We ran HSE06 hybrid DFT on Ca3Ta2Nb4O12 [Pmc21] and found that its phonon mean free path at 50% cumulative lattice thermal conductivity at 300 K (BTE, HSE06) is 6.7 nm and its relative weight of the four-phonon channel in the scattering of phonons that carry heat, from HSE06-based Boltzmann transport at 300 K is 12.0 %.